Computed values

Within r²SCAN, oxygen vacancy with incorporated hydrogen near the interface between amorphous La2O3 and the amorphous SiO2 beneath it (6.1 angstroms inside the La2O3 (amorphous) from interface 1) (remark: one site in one model; the passivant doesn't stay bonded at the defect; includes a wider rearrangement of the stack; its depth differs with its charge; the same calculation in HSE06 missed its lab check) is found to have a (+3/+1) charge transition level above the a-La2O3 VBM of 2.18 eV.
interstitial Nb in amorphous Ru72B28 (geometry-optimized from the largest cavities, site average) was studied in PBEsol on r2SCAN geometries (remark: not checked against measurements; a learned potential made the glass), where its solution energy relative to bulk Nb equals -0.30 eV.